Calculated properties

[r2SCAN] ScGaAl₂N₄ (space group Pm, monoclinic), at 16 gigapascals: lattice constant a = 4.897 Å, lattice constant b = 3.153 Å, lattice constant c = 5.567 Å, density = 4.340 g/cm³, mean distance to the nearest neighbour = 1.869 Å, shortest distance from Ga to its first shell of neighbours = 1.909 Å
[r2SCAN] VSnO₂ (space group R-3m, rhombohedral): lattice constant a = 3.068 Å, lattice constant c = 19.88 Å, density = 6.197 g/cm³, mean distance to the nearest neighbour = 2.106 Å
[HSE06] Zn₂SnSiAs₄ (space group I-42m, tetragonal): lattice constant a = 5.710 Å, lattice constant c = 11.50 Å, density = 5.114 g/cm³, mean distance to the nearest neighbour = 2.429 Å, shortest distance from Si to its first shell of neighbours = 2.377 Å, longest distance from Si to its first shell of neighbours = 2.377 Å
[r2SCAN] Ga₂STe₂ (space group Imm2, orthorhombic): lattice constant a = 4.139 Å, lattice constant b = 12.02 Å, lattice constant c = 5.881 Å, density = 4.845 g/cm³, mean distance to the nearest neighbour = 2.395 Å, shortest distance from Te to its first shell of neighbours = 2.644 Å
[r2SCAN] MgPd₂Ga (space group P4/mmm, tetragonal): lattice constant a = 4.247 Å, lattice constant c = 3.307 Å, density = 8.542 g/cm³, mean distance to the nearest neighbour = 2.691 Å
[r2SCAN] HfZr2TiN4 (space group P-6m2): lattice constant a = 3.118 Å, lattice constant c = 10.77 Å, density = 8.518 g/cm³, mean distance to the nearest neighbour = 2.233 Å
[r2SCAN] Sc₄HfTiIr₆ (space group C2/m, monoclinic): lattice constant a = 8.817 Å, lattice constant b = 6.813 Å, lattice constant c = 6.939 Å, density = 13.10 g/cm³, mean distance to the nearest neighbour = 2.741 Å, β of the conventional cell = 108.5 °
[r2SCAN] CsRbNa₂S₂ (space group P4mm, tetragonal): lattice constant a = 4.753 Å, lattice constant c = 7.737 Å, density = 3.121 g/cm³, mean distance to the nearest neighbour = 3.050 Å, mean distance from Na to its 4 nearest neighbours = 2.824 Å